Computed values

| Crystal | Functional | Remark | Lowest-barrier direction's hop activation energy [eV] |
|---|---|---|---|
| single adsorbed silver atom on (110)-oriented tantalum strained 1.5% in biaxial tension | r2SCAN+rVV10 | not checked against measurements | 0.291 |